Computed values

Compound; Symmetry; Theory; Result
C16H13ClO3S; #2; r²SCAN+rVV10; "electrons per atom (filled shells, S 3p) 1.6; band centre from the valence band top (filled shells, S 3p) -7.49 eV; electrons per atom (filled shells, Cl 3p) 5.1; band centre from the valence band top (filled shells, Cl 3p) -3.44 eV"
CsFe2P5O16; #7; DFT-HSE06; theoretical band gap 4.15 eV
Ba6AgZn2; Immm; DFT-r2SCAN; "states at the Fermi level per eV per atom of its element (Ba 5d) 0.78; states at the Fermi level per eV per atom of its element (Ag 4d) 0.021; states at the Fermi level per eV per atom of its element (Zn 3d) 0.004"
Na2MnSe2S; C2/m; DFT-r2SCAN; "field gradient Vzz (Mn) 0.78 ×10²¹ V/m²; field gradient's asymmetry (Mn) 0.35; quadrupole coupling size (Mn) 6.21 MHz; highest NQR line (Mn) 1.82 MHz; field gradient Vzz (Se) -23.4 ×10²¹ V/m²; field gradient's asymmetry (Se) 0.18"
Ca3Ag2Au2; #65; DFT-r2SCAN; states at Fermi level with spin-orbit coupling 0.44 per eV per atom
Rb2CuRhCl6; Fm-3m; DFT-r2SCAN; volume 23.2 Å³/atom
SrNi2RuGa4; #166; DFT-r2SCAN; "width of hyperbolic range 0.00 eV; mean interband ε2 from 800 to 2500 nm 23"
Sr2Cu2TeSF2; #99; DFT-r2SCAN; electron effective mass 0.41 m_e
CaTiNi2; #123; DFT-r2SCAN; "colour CIELAB (L*) 79; colour CIELAB (a*) -6; colour CIELAB (b*) 16; colour CIELAB (C*) 17"
NiRh2Ir9; #123; DFT-r2SCAN; "nearest neighbours (Ir–Ir) 2.67 Å; nearest neighbours (Ni–Ir) 2.67 Å; nearest neighbours (Rh–Ir) 2.70 Å"
Rh4Cu3Sb; #139; DFT-r2SCAN; "mean Bader basin volume (Rh) 15.6 Å³; mean Bader basin volume (Cu) 10.7 Å³; mean Bader basin volume (Sb) 14.8 Å³"
ZrPd6In; #123; DFT-r2SCAN; bulk modulus 171 GPa